{"formula": "CH2NC(ads) → CH2(ads) + CN(ads) on η2-phase CuAl(001), Al/Cu-terminated, Miller indices referred to axes b < c < a", "xc": "harmonic transition-state theory on rev-vdW-DF2", "remark": "this method missed its lab check on barriers", "base-10 logarithm of the forward reaction rate constant in s⁻¹ at 200 °C": 2.0, "base-10 logarithm of the forward reaction rate constant in s⁻¹ at 300 °C": 4.1, "base-10 logarithm of the forward reaction rate constant in s⁻¹ at 400 °C": 5.7, "log10 kb (s⁻¹ per site, unit coverages) at 300 °C": -2.8}
{"formula": "ordered Hf0.5Zr0.5O2", "sg": "No. 2", "case": "K_Zr, ordered alloy", "xc": "HSE06 hybrid DFT", "remark": "the host's gap may be too narrow", "(+1/0) thermodynamic transition level above the valence band edge [eV]": 0.90, "(+1/0) thermodynamic transition level below the conduction band edge [eV]": 4.55, "(0/-1) thermodynamic transition level above the valence band edge [eV]": 1.35, "(0/-1) thermodynamic transition level below the conduction band edge [eV]": 4.09, "(-1/-3) thermodynamic transition level above the valence band edge [eV]": 1.65, "(-1/-3) thermodynamic transition level below the conduction band edge [eV]": 3.80}
{"formula": "amorphous indium zinc oxide with an atomic In:Zn ratio of 5:1", "case": "O atom (bonded to 2 In and 2 Zn; 3.74 Å from the defect) at interstitial H (charge +1; as a hydroxyl; nearest metals Zn at 2.4 Å, In at 2.6 Å, In at 2.7 Å, In at 2.8 Å and Zn at 2.8 Å)", "xc": "r2SCAN meta-GGA", "remark": "not checked against measurements; a learned potential made the glass; without the cell's charged background, about 0.2 eV higher per unit of positive charge; with the core hole its sign may differ", "initial-state O 1s binding energy relative to the average for oxygen in the defect-free film [eV]": -0.14, "O 1s binding energy shift without final-state effects, relative to the same atom in the absence of the defect [eV]": 0.13}
{"formula": "α-gallium mononitride", "case": "Sc_Ga–V_N complex, charge -1, spin 1, about Cs symmetry, nucleus: N with 4 Ga at 1.92 to 2.00 Å, 3.64 Å from the atom with the most spin, mean of 4 alike", "xc": "r2SCAN on HSE06 geometries", "remark": "the ground state is unsure; in a test radical the isotropic part was over 25% off the all-electron value", "¹⁴N isotropic hyperfine coupling constant [MHz]": 17.7, "¹⁴N anisotropic hyperfine constant b (A∥ = a + 2b) [MHz]": 1.65}